Within r2SCAN with semicore states, an O atom (bonded to 3 Ga at 1.82 to 2.01 Å) in amorphous form of Ga2O3 (defect-free, melt-quenched sample 7) (remark: such values missed their lab check; a learned potential made the glass) is found to have a ¹⁷O quadrupole coupling C_Q (eQV_zz/h) of 6.27 MHz.
A C atom (bonded to H, 2 C and Ru; one of 4 alike) of intact adsorbed (2,4-dimethylpentadienyl)(ethylcyclopentadienyl)ruthenium on clean W(110) (0.88 nm⁻² coverage) was studied in r2SCAN on r2SCAN+rVV10 geometries (remark: partly dissociated, with a bond stretched by over 18%), where its initial-state Bader charge of C (no core hole) equals -0.09 e and its spread of initial-state C 1s binding-energy shifts over like sites (maximum minus minimum) equals 0.19 eV.
gaseous Pd(OH)(dmap) (name: (1-dimethylamino-2-propoxo)(hydroxo)palladium) was studied in G0W0@ωB97X-D3(BJ)//ωB97X-D3(BJ) (remark: not checked against measurements), where its binding energy of occupied level 13 counted down from the HOMO, degenerate levels counted once equals 14.5 eV, its binding energy of occupied level 14 counted down from the HOMO, degenerate levels counted once equals 15.0 eV, its binding energy of occupied level 15 counted down from the HOMO, degenerate levels counted once equals 15.0 eV, its binding energy of occupied level 16 counted down from the HOMO, degenerate levels counted once equals 15.7 eV, its binding energy of occupied level 17 counted down from the HOMO, degenerate levels counted once equals 16.5 eV and its binding energy of occupied level 18 counted down from the HOMO, degenerate levels counted once equals 17.1 eV.
An O atom (neighbours Ga at 1.80 Å (which has 4 O), Zn at 2.08 Å (4 O), In at 2.12 Å (5 O)) in a-InGaZnO (In:Ga:Zn = 4:2:3) (quenched, defect-free, sample ID 6, 1 eV broadening applied, energy calibrant: measured ZnO peak) was studied in LAK with a full core hole on r2SCAN geometries (remark: such values missed their lab check; a learned potential made the glass), where its X-ray absorption onset E_onset at the O K edge (0.25 Mb criterion) equals 531.91 eV, its center of mass of the O K-edge XAS spectrum between 528 and 548 eV equals 538.35 eV, its location of the 1st of 2 maxima in the O K-edge absorption cross-section equals 534.3 eV and its O K-edge absorption peak energy (2nd of 2 peaks) equals 543.4 eV.
F on an interstitial site of the Al-terminated θ-CuAl2(001) / Ta-terminated WC-type TaN(0001) coincidence interface (1.08 nm² of interface per solute atom, surface cell ratio 3:15, relative rotation 15°, residual TaN strain 0.1% / -3.7%) was studied in RPBE (remark: not checked against measurements; an idealized interface, with no sites tried inside the TaN), where its interstitial segregation energy from bulk CuAl2 at the lowest-energy segregation site (negative if exothermic) equals -0.60 eV.
Within HSE, Ga_Si near the interface of the SiO2-capped polar faces of Al0.25Ga0.75N (amorphous SiO2 on Al0.25Ga0.75N(0001) (metal polarity), interface 1, 2.3 Å into the SiO2, O coordination 4) (remark: one site in one model; a metastable level; includes a wider rearrangement of the stack; this method missed its lab check; includes rebonding) is found to have a trap energy E_T − E_v in Al0.25Ga0.75N band-edge reference, vertical transition 0 → -1 of 2.87 eV, an energy gained by relaxing the defect in charge state -1 from the geometry of charge state 0 of 2.63 eV and a ΔQ = (Σ m_i ΔR_i²)^½ between charge states 0 and -1 of 18.5 amu^½ Å.
SiCl* on Rh(100) (supercell area of 1.16 nm²) was studied in rev-vdW-DF2, where its electron work function at a surface coverage of 8.6 nm⁻² equals 5.57 eV, its q_Bader per adsorbate (average, 8.6 nm⁻²) equals 0.73 e, its electron work function at a surface coverage of 10.3 nm⁻² equals 5.28 eV and its q_Bader per adsorbate (average, 10.3 nm⁻²) equals 0.79 e.
Within G0W0@ωB97X-D3(BJ)//ωB97X-D3(BJ), gaseous AlMe(OMe)2 (name: dimethoxo(methyl)aluminium) (remark: not checked against measurements) is found to have a binding energy of occupied level 2 counted down from the HOMO, degenerate levels counted once of 10.7 eV, a binding energy of occupied level 3 counted down from the HOMO, degenerate levels counted once of 11.0 eV, a binding energy of occupied level 4 counted down from the HOMO, degenerate levels counted once of 11.9 eV, a binding energy of occupied level 5 counted down from the HOMO, degenerate levels counted once of 14.1 eV, a binding energy of occupied level 6 counted down from the HOMO, degenerate levels counted once of 15.0 eV and a binding energy of occupied level 7 counted down from the HOMO, degenerate levels counted once of 15.2 eV.
An In atom (bonded to 5 O at 2.07 to 2.22 Å) in a-InGaZnO (In:Ga:Zn = 2:1:1) (defect-free, melt-quenched sample 8) was studied in LAK on r2SCAN geometries (remark: such values missed their lab check, which had only other elements; a learned potential made the glass), where its ¹¹⁵In NQCC (C_Q) equals 168 MHz.
Within HSE, S-doped wurtzite Zn0.67Mg0.33O (8.33% anion substitution) (relaxed lattice parameters and positions (zero stress), one Zn32Mg16O44S4 SQS, no configurational averaging) (remark: not checked against measurements) is found to have a static dielectric constant perpendicular to c at fixed strain of 7.38 and a static relative permittivity ε_r along c at constant strain of 8.49.
The complex formed by an oxygen vacancy and an yttrium atom occupying an aluminum lattice site in corundum (alumina) (lowest-energy structure taken separately for each charge) was studied in HSE (remark: not checked against measurements), where its relaxation volume at charge +1, Fermi level at the top of the valence band equals 9.6 Å^3 and its charge-state +1 relaxation volume, Fermi level pinned to the conduction band edge equals 17.8 Å^3.
Within rev-vdW-DF2, CHCHC(ads) → CHC(ads) + CH(ads) on Mo/Si-terminated t-MoSi2(110) (remark: this method missed its lab check) is found to have a barrier height from the adsorbed reactant to the transition state of 2.01 eV.